Simulation summary

## aqueous species Fe(C$_{4}$H$_{5}$NO$_{4}$)(H$_{2}$O)$_{3}$⁺, distorted octahedral, sextet, ligand bound by 1 amine N and 2 carboxyl O; ligand, in any protonation state: iminodiacetate
B3LYP-D4/C-PCM with no outer waters results
iron–carboxyl oxygen bond length: 1.956 Å
iron–amine nitrogen bond length: 2.175 Å
d$_{min}$(Fe–OH2): 2.080 Å
largest Fe–O$_{w}$ bond distance: 2.094 Å